[r2SCAN+rVV10] Si₂₈B₆P₄O₇₅ model of BPSG with three B and two P for every 14 Si, one H2 molecule, at one cell's bottleneck, in a ring of 7 Si, 1 B, 3 P and 11 O atoms, centred 2.42 Å from the nearest atom of the undisturbed glass, closest contact H to O 2.25 Å (remark: not checked against measurements; the glass is a bond-switching model): permeation activation energy EP (maximum along the most favorable pathway through the glass, measured from the free gas) = 0.12 eV, overall diffusion barrier along the optimal minimum-energy path (MEP) through the glass, referenced to the lowest-energy site = 0.27 eV, ZPE-corrected minus uncorrected permeation barrier = 0.12 eV
[r2SCAN+rVV10] amorphous Si4O5N2, one Ar atom, at one cell's bottleneck, in a ring of 6 Si, 3 N and 3 O atoms, centred 2.01 Å from the nearest atom of the undisturbed glass, closest contact Ar to O 2.62 Å (remark: not checked against measurements; a learned potential made the glass): permeation activation energy EP (maximum along the most favorable pathway through the glass, measured from the free gas) = 1.71 eV, overall diffusion barrier along the optimal minimum-energy path (MEP) through the glass, referenced to the lowest-energy site = 1.99 eV, ZPE-corrected minus uncorrected permeation barrier = 0.03 eV
[r2SCAN+rVV10] carbon-doped oxide (SiCOH) with two CH3 for every three Si (amorphous Si₂₇C₁₈O₄₅H₅₄ model), one NH3 molecule, at one cell's bottleneck, centred 1.82 Å from the nearest atom of the undisturbed glass, closest contact H to H 2.22 Å (remark: not checked against measurements; the glass is a bond-switching model): permeation activation energy EP (maximum along the most favorable pathway through the glass, measured from the free gas) = -0.11 eV, overall diffusion barrier along the optimal minimum-energy path (MEP) through the glass, referenced to the lowest-energy site = 0.34 eV, ZPE-corrected minus uncorrected permeation barrier = 0.06 eV
[r2SCAN+rVV10] a-Si:H (10% H, H₁₂Si₁₀₈ cell), one H2 molecule, at one cell's bottleneck, in a ring of 12 Si atoms, centred 1.46 Å from the nearest atom of the undisturbed glass, closest contact H to H 1.70 Å (remark: not checked against measurements; a learned potential made the glass; for the intact gas, which may also react with the glass): permeation activation energy EP (maximum along the most favorable pathway through the glass, measured from the free gas) = 1.03 eV, overall diffusion barrier along the optimal minimum-energy path (MEP) through the glass, referenced to the lowest-energy site = 1.02 eV, ZPE-corrected minus uncorrected permeation barrier = 0.12 eV
[PBE0-D3(BJ) on r2SCAN+rVV10 geometries] organosilicate glass (SiCOH) with CH2 as a quarter of its bridges (modelled as Si32C16O48H32), one triplet O2 molecule, at one cell's bottleneck, in a ring of 7 Si and 7 O atoms, centred 2.43 Å from the nearest atom of the undisturbed glass, closest contact O to O 2.67 Å (remark: not checked against measurements; the glass is a bond-switching model; the search can miss sites where the gas takes an electron or reacts): permeation activation energy EP (maximum along the most favorable pathway through the glass, measured from the free gas) = 0.36 eV, overall diffusion barrier along the optimal minimum-energy path (MEP) through the glass, referenced to the lowest-energy site = 0.51 eV
[PBE0-D3(BJ) on r2SCAN+rVV10 geometries] a-HfO₂, one He atom, at one cell's bottleneck, in a ring of 4 Hf and 4 O atoms, centred 1.2 Å from the nearest atom of the undisturbed glass, closest contact He to Hf 2.06 Å (remark: not checked against measurements; a learned potential made the glass; bonds of the glass change): permeation activation energy EP (maximum along the most favorable pathway through the glass, measured from the free gas) = 1.85 eV, overall diffusion barrier along the optimal minimum-energy path (MEP) through the glass, referenced to the lowest-energy site = 1.65 eV
[r2SCAN+rVV10] a-Al₂SiO₅, one He atom, at one cell's bottleneck, in a ring of 3 Al, 3 Si and 6 O atoms, centred 1.71 Å from the nearest atom of the undisturbed glass, closest contact He to O 2.24 Å (remark: not checked against measurements; a learned potential made the glass): permeation activation energy EP (maximum along the most favorable pathway through the glass, measured from the free gas) = 0.70 eV, overall diffusion barrier along the optimal minimum-energy path (MEP) through the glass, referenced to the lowest-energy site = 0.68 eV, ZPE-corrected minus uncorrected permeation barrier = 0.06 eV
[rev-vdW-DF2 on r2SCAN+rVV10 geometries] amorphous SiO₂ structure of typical density obtained via bond-switching moves, one Ne atom, at one cell's bottleneck, centred 2.52 Å from the nearest atom of the undisturbed glass, closest contact Ne to O 2.59 Å (remark: the same calculation in r2SCAN+rVV10 missed its lab check on average over such films; the glass is a bond-switching model): permeation activation energy EP (maximum along the most favorable pathway through the glass, measured from the free gas) = 0.09 eV, overall diffusion barrier along the optimal minimum-energy path (MEP) through the glass, referenced to the lowest-energy site = 0.20 eV
[PBE0-D3(BJ) on r2SCAN+rVV10 geometries] hydrogenated amorphous silicon carbonitride (SiCN:H) with 21% H (modelled as Si46N32C26H28), one H2O molecule, at one cell's bottleneck, in a ring of 4 Si, 3 C and 1 N atoms, centred 1.4 Å from the nearest atom of the undisturbed glass, closest contact H to C 1.51 Å (remark: not checked against measurements; the glass is a bond-switching model; for the intact gas, which may also react with the glass; a lower path may be missing): permeation activation energy EP (maximum along the most favorable pathway through the glass, measured from the free gas) = 5.16 eV, overall diffusion barrier along the optimal minimum-energy path (MEP) through the glass, referenced to the lowest-energy site = 5.73 eV
[r2SCAN on r2SCAN+rVV10 geometries] hydrogenated amorphous silicon nitride (SiN:H) with 20% H (modelled as Si44N62H26), one Ar atom (remark: not checked against measurements; the glass is a bond-switching model): median percolation barrier for permeation through 5 glass cells, each measured from the free gas = 3.48 eV, activation energy for diffusion, from the most stable site to the top of the easiest path through the glass (median of 5 cells) = 2.80 eV
[PBE0-D3(BJ) on r2SCAN+rVV10 geometries] amorphous Ta2O5, one H2O molecule, at one cell's bottleneck, in a ring of 7 Ta and 7 O atoms, centred 1.98 Å from the nearest atom of the undisturbed glass, closest contact H to O 1.80 Å (remark: not checked against measurements; a learned potential made the glass; bonds of the glass change; for the intact gas, which may also react with the glass; one of the path's saddles is unconfirmed, so the barrier may be too low; a lower path may be missing): permeation activation energy EP (maximum along the most favorable pathway through the glass, measured from the free gas) = 0.98 eV, overall diffusion barrier along the optimal minimum-energy path (MEP) through the glass, referenced to the lowest-energy site = 1.87 eV
[PBE0-D3(BJ) on r2SCAN+rVV10 geometries] amorphous SiOCN with 11% H (modelled as Si40O40N18C10H14), one CH4 molecule, at one cell's bottleneck, in a ring of 9 Si, 6 N and 3 O atoms, centred 1.74 Å from the nearest atom of the undisturbed glass, closest contact H to H 1.84 Å (remark: not checked against measurements; the glass is a bond-switching model): permeation activation energy EP (maximum along the most favorable pathway through the glass, measured from the free gas) = 1.13 eV, overall diffusion barrier along the optimal minimum-energy path (MEP) through the glass, referenced to the lowest-energy site = 1.53 eV
[r2SCAN on r2SCAN+rVV10 geometries] 7 at.% F-doped silica glass (SiOF) modeled as Si₃₆F₈O₆₈, one He atom, at one cell's bottleneck, in a ring of 9 Si and 9 O atoms, centred 1.73 Å from the nearest atom of the undisturbed glass, closest contact He to F 2.23 Å (remark: not checked against measurements; the glass is a bond-switching model): permeation activation energy EP (maximum along the most favorable pathway through the glass, measured from the free gas) = 0.31 eV, overall diffusion barrier along the optimal minimum-energy path (MEP) through the glass, referenced to the lowest-energy site = 0.32 eV
[r2SCAN on r2SCAN+rVV10 geometries] hydrogen-free silicon oxycarbide glass with 9 atomic percent carbon (simulated as Si₄₂C₁₀O₆₄), one N2 molecule, at one cell's bottleneck, in a ring of 10 Si, 1 C and 9 O atoms, centred 2.35 Å from the nearest atom of the undisturbed glass, closest contact N to O 2.56 Å (remark: not checked against measurements; the glass is a bond-switching model; for the intact gas, which may also react with the glass): permeation activation energy EP (maximum along the most favorable pathway through the glass, measured from the free gas) = 0.86 eV, overall diffusion barrier along the optimal minimum-energy path (MEP) through the glass, referenced to the lowest-energy site = 0.95 eV
[r2SCAN+rVV10] a-SiC:H with 42 at.% H (modeled as Si₄₀C₄₄H₆₀), one CO molecule, at one cell's bottleneck, in a ring of 9 Si and 9 C atoms, centred 1.53 Å from the nearest atom of the undisturbed glass, closest contact C to H 1.86 Å (remark: not checked against measurements; the glass is a bond-switching model; for the intact gas, which may also react with the glass; a lower path may be missing): permeation activation energy EP (maximum along the most favorable pathway through the glass, measured from the free gas) = 1.87 eV, overall diffusion barrier along the optimal minimum-energy path (MEP) through the glass, referenced to the lowest-energy site = 1.90 eV, ZPE-corrected minus uncorrected permeation barrier = 0.06 eV
[r2SCAN+rVV10] Si₃₂P₄O₇₄ supercell representing PSG with Si/P = 8, one HCl molecule, at one cell's bottleneck, in a ring of 8 Si, 2 P and 10 O atoms, centred 2.03 Å from the nearest atom of the undisturbed glass, closest contact H to O 1.36 Å (remark: not checked against measurements; the glass is a bond-switching model; for the intact gas, which may also react with the glass): permeation activation energy EP (maximum along the most favorable pathway through the glass, measured from the free gas) = 0.55 eV, overall diffusion barrier along the optimal minimum-energy path (MEP) through the glass, referenced to the lowest-energy site = 1.07 eV, ZPE-corrected minus uncorrected permeation barrier = 0.05 eV
[r2SCAN+rVV10] a-Si₃N₄, one Ne atom, at one cell's bottleneck, in a ring of 5 Si and 5 N atoms, centred 2.01 Å from the nearest atom of the undisturbed glass, closest contact Ne to N 2.23 Å (remark: not checked against measurements; a learned potential made the glass): permeation activation energy EP (maximum along the most favorable pathway through the glass, measured from the free gas) = 2.85 eV, overall diffusion barrier along the optimal minimum-energy path (MEP) through the glass, referenced to the lowest-energy site = 2.80 eV, ZPE-corrected minus uncorrected permeation barrier = 0.05 eV
[r2SCAN on r2SCAN+rVV10 geometries] low-k organosilicate glass (SiCOH) with a 1:3 CH3:Si ratio (Si₃₀C₁₀O₅₅H₃₀ supercell), one NO molecule, at one cell's bottleneck, in a ring of 12 Si and 12 O atoms, centred 1.24 Å from the nearest atom of the undisturbed glass, closest contact O to H 2.21 Å (remark: not checked against measurements; the glass is a bond-switching model; the search can miss sites where the gas takes an electron or reacts; the top is approximate, as no saddle converged): permeation activation energy EP (maximum along the most favorable pathway through the glass, measured from the free gas) = 0.59 eV, overall diffusion barrier along the optimal minimum-energy path (MEP) through the glass, referenced to the lowest-energy site = 0.69 eV
[PBE0-D3(BJ) on r2SCAN+rVV10 geometries] a-Si₂N₂O, one Kr atom, at one cell's bottleneck, in a ring of 6 Si, 5 N and 1 O atoms, centred 1.72 Å from the nearest atom of the undisturbed glass, closest contact Kr to Si 2.35 Å (remark: not checked against measurements; a learned potential made the glass; bonds of the glass change): permeation activation energy EP (maximum along the most favorable pathway through the glass, measured from the free gas) = 6.20 eV, overall diffusion barrier along the optimal minimum-energy path (MEP) through the glass, referenced to the lowest-energy site = 5.85 eV
[r2SCAN on r2SCAN+rVV10 geometries] a-C:H with a hydrogen content of 36 at.% (simulation cell C₉₆H₅₄), one H2 molecule, at one cell's bottleneck, centred 1.87 Å from the nearest atom of the undisturbed glass, closest contact H to H 1.81 Å (remark: the same calculation in r2SCAN+rVV10 missed its lab check on average over such films; the glass is a bond-switching model): permeation activation energy EP (maximum along the most favorable pathway through the glass, measured from the free gas) = 0.44 eV, overall diffusion barrier along the optimal minimum-energy path (MEP) through the glass, referenced to the lowest-energy site = 0.49 eV
[r2SCAN on r2SCAN+rVV10 geometries] hydrogenated amorphous silicon carbonitride (SiCN:H) with 39% H (modelled as Si36N22C28H54), one HCl molecule, at one cell's bottleneck, in a ring of 9 Si, 6 C and 3 N atoms, centred 2.03 Å from the nearest atom of the undisturbed glass, closest contact H to C 1.95 Å (remark: not checked against measurements; the glass is a bond-switching model; for the intact gas, which may also react with the glass; the top is approximate, as no saddle converged): permeation activation energy EP (maximum along the most favorable pathway through the glass, measured from the free gas) = 0.82 eV, overall diffusion barrier along the optimal minimum-energy path (MEP) through the glass, referenced to the lowest-energy site = 0.94 eV
[rev-vdW-DF2 on r2SCAN+rVV10 geometries] amorphous SiO2 with one OH group to six Si (modelled as Si36O75H6), one N2 molecule, at one cell's bottleneck, in a ring of 7 Si and 7 O atoms, centred 2.06 Å from the nearest atom of the undisturbed glass, closest contact N to H 2.26 Å (remark: not checked against measurements; the glass is a bond-switching model): permeation activation energy EP (maximum along the most favorable pathway through the glass, measured from the free gas) = 1.54 eV, overall diffusion barrier along the optimal minimum-energy path (MEP) through the glass, referenced to the lowest-energy site = 1.82 eV
[PBE0-D3(BJ) on r2SCAN+rVV10 geometries] a-HfSiO₄, one Ar atom, at one cell's bottleneck, in a ring of 2 Hf, 6 Si and 8 O atoms, centred 1.48 Å from the nearest atom of the undisturbed glass, closest contact Ar to O 2.48 Å (remark: not checked against measurements; a learned potential made the glass; bonds of the glass change): permeation activation energy EP (maximum along the most favorable pathway through the glass, measured from the free gas) = 1.47 eV, overall diffusion barrier along the optimal minimum-energy path (MEP) through the glass, referenced to the lowest-energy site = 1.76 eV